Computed values

* tetragonal (P42/nmc) Hf0.5Zr0.5O2 with Ca on 6.25% of the cation sites and compensating vacancies on 3.12% of the O sites, clamped to the polar phase's (001) plane at 0% biaxial strain, in its own lowest orientation, one quasi-random Hf15Zr15Ca2O62 cell: DFT (r2SCAN) (remark: the same calculation in r2SCAN+rVV10 missed its lab check; the tetragonal cell is distorted, and is tetragonal only on average) ⟨ε^S⟩, static relative permittivity 34.0, out-of-plane static dielectric constant (constant strain, c axis in plane) 41.4, lowest principal clamped static permittivity ε^S 24.4, intermediate principal component of the static permittivity tensor (clamped) 30.9, largest principal low-frequency dielectric constant, clamped (fixed strain) 46.6
* Ru substituting for Ni at the Σ5 (310)[001] symmetric tilt grain boundary in CsCl-type NiAl, 1.29 solute atoms per nm²: r2SCAN + Landauer transport (remark: this method missed its lab check on pure metals' clean boundaries; may not be converged) Δγ_GB (specific resistance change from the clean GB) 0.027 fΩ m², specific resistance 0.601 fΩ m², R̄ 37.6 %, conductance per area from the Landauer formula 0.6248 ×10¹⁵ S/m²
* C at the asymmetric 52.2° grain boundary (3 -4 0)/(2 -11 10) (Σ75) in CsCl-type RuAl, lowest arrangement found, 3.0 solute atoms per nm²: DFT (r2SCAN) (remark: the solute changed the boundary's structure) shortest C–Ru interatomic distance 1.94 Å, avg. Bader charge (C solutes) -1.17 e, average Voronoi volume of the C solute atoms 8.9 Å3
* a-HfO₂ with a surface OH coverage of 6.7 per nm², reaction O-H* + AlMe2(OiPr) → O-AlMe2* + iPrOH (AlMe2(OiPr) = isopropoxodimethylaluminium), A = 1.19 nm², P = 10 Pa: transition-state theory on r2SCAN+rVV10 (remark: this method missed its lab check on sticking probabilities; includes a rearrangement of the surface; one patch of a glass that a learned potential made) log10 of the net rate per site in s⁻¹ at 150 °C, ignoring competing reactions 4.4, log10 of the net rate per site in s⁻¹ at 250 °C, ignoring competing reactions 4.3, log10 of the net rate per site in s⁻¹ at 350 °C, ignoring competing reactions 4.3, log10 of the net rate per site in s⁻¹ at 450 °C, ignoring competing reactions 4.3
* CH₃C(CH)CHC(C)CH₂ on Ru(10-15): optB88-vdW//rev-vdW-DF2 (remark: the same calculation in rev-vdW-DF2 missed its lab check) formation energy relative to CH₄(g) and H₂(g) 4.79 eV
* polar orthorhombic (Pca21) HfO₂ with Be on 3.12% of the cation sites and compensating vacancies on 1.56% of the O sites, (111) thin film under +2% epitaxial strain, equal biaxial, one Hf₃₁BeO₆₃ SQS supercell, single-domain, Cartesian 1 along the longest lattice vector of the polar cell, 3 along +P with fluorite as the zero of polarization: DFT (r2SCAN) (remark: not checked against measurements) C11 255 GPa, C22 368 GPa, C33 368 GPa, C23 107 GPa, C13 63 GPa, C12 90 GPa
* organosilicate glass (SiCOH) with CH2 as a quarter of its bridges (modelled as Si32C16O48H32), reaction Si-C + H2 → Si-H + H-C of one molecule with one Si-C bond, at one 1.86 Å bond picked as typical, with the attacked Si bonded to 2 O and 2 C, and the leaving C to 2 H and 2 Si at angles of 107°, 110° and 115° to the bond: r2SCAN on r2SCAN+rVV10 geometries (remark: barely checked against measurements; the glass is a bond-switching model; other bonds change too; probably about 0.2 eV too low, to judge by coupled cluster on molecules) transition-state energy relative to the gas-phase molecule and pristine glass 3.01 eV, E_act with respect to the molecule's most favorable state next to the bond 2.97 eV
* dissociation of surface-bound cyclo[C(CH₂CH₃)(SiI₂)CHCHCHCH] into cyclo[C(CH₂CH₃)(SiI)CHCHCHCH]* and I* on NiSi₂(111) terminated by Si: RPBE//rev-vdW-DF2 (remark: not checked against measurements) reaction energy E_rxn, non-interacting separate adsorbates -0.65 eV
* Zr in place of one Al atom 2.2 Å below the Al/Ir-terminated IrAl(110) surface: rev-vdW-DF2 h_Zr above the clean-surface top atomic plane -2.13 Å, displacement Δr of Zr from its nominal lattice site 0.12 Å, d_min(Zr–Ir) 2.60 Å, d_min(Zr–Al) 2.97 Å, q_Bader(Zr) 1.63 e, Δr_max (host atoms) 0.21 Å
* gas-phase dissociative ionization e⁻ + ZrMeCl2 → ZrMeCl⁺ + Cl + 2 e⁻: PBE0-D3(BJ)//ωB97X-D3(BJ) (remark: not checked against measurements) 0 K thermochemical limit for the reaction 11.97 eV
* calcium-doped wurtzite ZnO (8.33% of cation sites), (0001) film, biaxial strain ε = -3%, one quasi-random cation arrangement in a Zn₄₄Ca₄O₄₈ cell: DFT (PBEsol) (remark: not checked against measurements) static k value perpendicular to the c-axis at fixed strain 9.23, ε_∥(0) for E ∥ c at fixed strain 9.95
* gas-phase dissociative electron attachment e⁻ + GaH2Et → GaHEt⁻ + H: B2GP-PLYP-D3(BJ)//ωB97X-D3(BJ) (remark: not checked against measurements) 0 K thermochemical limit for the reaction 2.34 eV
* c-In₂O₃, (Hᵢ + Zn_In) complex, charge +1, spin 1/2, on the In site with 6 O at a mean 2.19 Å, about C1 symmetry, nucleus: In with 6 O at 2.13 to 2.29 Å, 4.79 Å from the atom with the most spin: r2SCAN on HSE06 geometries site spin magnetisation (Voronoi-cell integration) 0.000 electrons
* reaction Ir(hfac)(CO)2* + O* → Ir(hfac)(CO)* + CO2* on Ir(111), hfac: hexafluoroacetylacetonate: optB88-vdW//rev-vdW-DF2 (remark: the same calculation in rev-vdW-DF2 missed its lab check) activation barrier with respect to the separately adsorbed reactants 1.52 eV
* gas-phase dissociative ionization e⁻ + MoCl3(NCMe) → MoCl2(NCMe)⁺ (rearranged) + Cl + 2 e⁻, NCMe: acetonitrile: r2SCAN-D4//ωB97X-D3(BJ) (remark: not checked against measurements) 0 K thermochemical limit for the reaction 10.53 eV
* orthorhombic Ru₂Si (space group No. 62), vacancy-mediated Ru self-diffusion jump, Ru(4c) → Ru(4c), d = 2.75 Å, jump vector (-0.35, 0, 0.28) in units of a, b, c, nearest neighbor Si at 2.45 Å from the initial site and 2.44 Å from the final site: RPBE + a wind-force scattering model (remark: the same calculation in r2SCAN missed its lab check; may depend on the cell's size; its sign is often wrong in transition metals) electromigration wind-force coefficient K, Z*_wind × ρ, with j parallel to the jump vector (negative = force in the direction of electron flow) -54 μΩ·cm